First-principles data

Task: estimate the Boltzmann transport at a constant relaxation time (r2SCAN's bands fitted to HSE06's, with spin-orbit coupling) result for BeP4Si2Zn [I-4] (temperature: 600, bands: hse06, doping: 19).
Answer: thermopower at n = 10¹⁹ cm⁻³ and T = 600 K within the constant scattering time approximation -394 uV/K, m*_cond (10¹⁹ electrons/cm³, 600 K) 0.39 m_e, complexity factor at 600 K under 10¹⁹ cm⁻³ electron doping 4.5, (S²σ)_max for electron doping (CRTA, τ = 10 fs, T = 600 K) 33.2 μW/(cm K²), peak thermoelectric power factor (PF) for electrons along the most favorable axis at 600 K with a constant relaxation time of 10 fs 34.6 μW/(cm K²) and peak σS² along the most favorable axis relative to σS² along the least favorable axis at equal n-type doping (600 K) 1.1

Task: estimate the DFT-r2SCAN result for magnesium tungsten nitride (Mg3WN4) [Pmn21].
Answer: r2SCAN Boltzmann-transport lattice thermal conductivity κ_l along the best-conducting direction at room temperature 41.79 W/(m·K)